Calculated properties

At the PBEsol + Kubo-Greenwood level, Si randomly substituted for Al in cubic RuAl [Pm-3m] (mean over directions with stationary atoms, defect-to-lattice-site ratio 25.0:100, or 50% of the aluminum positions) shows a ρ_res of 8.2 uOhm cm and a specific residual resistivity of the defects ρ0/c of 0.33 μΩ cm per % of sites.